Calculated properties

## MgRu2Ge2 (magnesium ruthenium germanide) [I4/mmm], (100) surface, t_film = 6.3 Å
r²SCAN results
electronic density of states near the Fermi level (within about 0.2 eV): 0.462 states/eV per atom

## Fe3RuP4 [C2]
GGA-PBEsol results
polycrystalline longitudinal sound velocity: 6.747 km/s
speed of sound (shear waves, polycrystal): 3.215 km/s
Debye characteristic temperature from elastic data: 473.4 K